Computed values

At the WC level, a (0001)-cut slab of FeCo4 (~8 Å thick ({111} of the parent cubic lattice)) shows a density of electronic states g(E) within roughly 0.2 eV on either side of the Fermi level of 1.073 states/eV per atom, a near-E_F spin polarization of -70.09 % and a largest atomic spin magnetic moment of 2.642 μB.
At the DFT-r2SCAN level, Sc2Pd2Ga in Immm, orthorhombic shows a density of electronic states g(E) within roughly 0.2 eV on either side of the Fermi level of 0.592 states/eV per atom.
At the DFT-PBEsol level, the (110) surface of VCrRuGa in F-43m (8.4 Å film) (remark: doubtful) shows an electron work function of 4.66 eV.
According to DFT (LDA), L21 FeCo2Ge (remark: doubtful) has a near-E_F spin polarization of -65.77 %.
According to DFT-r2SCAN, a (110) film of CuAl5 (about 9 Å thick ({111} on the underlying cubic axes), with In for the outermost Al) has an electron work function of 4.12 eV.
According to TM, Ge incorporated on the Se sublattice (site 2 of 2) in NbSe2 in P6_3/mmc, hexagonal (sublattice concentration 1/32) has a density of electronic states g(E) within roughly 0.4 eV on either side of the Fermi level of 0.619 states/eV per atom.
At the SevenNet-l3i5 (machine-learned potential) level, AlVO4 in F-43m, cubic shows a polycrystalline shear modulus in the Voigt-Reuss-Hill approximation of 22.09 GPa, a VRH-averaged elastic modulus E of 61.05 GPa, a single-crystal elastic constant C11 of 104.4 GPa, a single-crystal elastic constant C12 of 77.13 GPa, a single-crystal elastic constant C44 of 30.49 GPa and a Poisson's ratio (Voigt–Reuss–Hill average) of 0.382.
At the PET-OMAD-S (machine-learned potential) level, a (0 0 1) slab of B1 TaC (t_film = 8.9 Å) shows a surface energy per unit area of 1.63 J/m². In the lab, TaC (phase not stated) shows a mean surface energy of 1.29 J/m² (1373 K).
At the DFT-r2SCAN level, a (1 0 0) slab of V10Mo in C2/m, monoclinic (t_film = 5.3 Å) shows a surface energy per unit area of 2.99 J/m².
At the HSE12s level, a (10-10) slab of Pt2PdTe6 in P-31m, trigonal (t_film = 12.1 Å) shows a density of electronic states g(E) within roughly 0.2 eV on either side of the Fermi level of 0.380 states/eV per atom.
At the r2SCAN+rVV10 level, Sb incorporated on the W sublattice in WMo2Se2Te4 in P-6m2, hexagonal (sublattice concentration 1/4) shows a substitutional energy of 3.01 eV.
According to mTASK, Ni incorporated on the Si sublattice (6-fold site) in BaSi4O9 in P-6c2, hexagonal (sublattice concentration 1/8) has a computed largest E_g near the Fermi energy of 5.694 eV and a computed ε(lowest unoccupied) − ε(highest occupied) of 2.126 eV.
According to DFT-PBEsol, CoAl12 in Im-3, cubic has a density of electronic states g(E) within roughly 0.4 eV on either side of the Fermi level of 0.402 states/eV per atom.
According to HSE12s, a neutral Te vacancy in a sheet of ZrTe (36-atom cell) (remark: doubtful) has an E_vac − E_CBM of 3.84 eV.
At the DFT-HSE06 level, Ca3Ir2Si4 in C2/m, monoclinic shows a density of electronic states g(E) within roughly 0.4 eV on either side of the Fermi level of 0.328 states/eV per atom.
According to LDA (VWN), Hf4N in Cmmm, orthorhombic has a density of electronic states g(E) within roughly 0.4 eV on either side of the Fermi level of 0.667 states/eV per atom.
At the DFT-PBEsol level, a (11-20) slab of Mn4ZnGaC2 in P-6m2, hexagonal (t_film = 5.7 Å) shows an average nearest-neighbor distance ⟨d_NN⟩ of 2.039 angstrom, a vertical distance between the film's topmost and bottommost nuclei of 4.268 angstrom and a minimum interatomic distance of 1.848 angstrom.
According to DFT-PBEsol, Pd3InSn in C2/m, monoclinic has a softest optical mode frequency at q = 0 (negative if unstable) of 51.90 cm^-1.
At the MS-B86bl level, a neutral Ga vacancy (site 3 of 3) in Y2PdAu3Ga4 in P-4m2 (30-atom cell) shows a density of electronic states g(E) within roughly 0.4 eV on either side of the Fermi level of 0.443 states/eV per atom.
At the SevenNet-0 (machine-learned potential) level, a (0 1 0) slab of SrMg2CrN4 in Pmn2_1, orthorhombic (t_film = 11.2 Å) shows a surface energy per unit area of 0.75 J/m².
At the DFT-PBEsol level, Ni incorporated on the Au sublattice (next to 6 Ga and 3 Sc) in ScAuGa in P31m, trigonal (sublattice concentration 1/9) shows a density of electronic states g(E) within roughly 0.4 eV on either side of the Fermi level of 0.348 states/eV per atom.
According to DFT-PBEsol, Rb2CuAuBr6 in I4/mmm, tetragonal has an atomic volume of 30.0 Å^3/atom.
At the r2SCAN+D3(BJ) level, Nb incorporated on the Ta sublattice in Ba2TaRuO6 in Fm-3m, cubic (sublattice concentration 1/4) shows a substitutional energy of 0.55 eV.
At the DFT-HSE06 level, a (11-20) slab of Sr2ScBiO6 in R-3, rhombohedral (t_film = 5.8 Å) shows an average nearest-neighbor distance ⟨d_NN⟩ of 2.078 angstrom, a vertical distance between the film's topmost and bottommost nuclei of 5.120 angstrom and a minimum interatomic distance of 1.893 angstrom.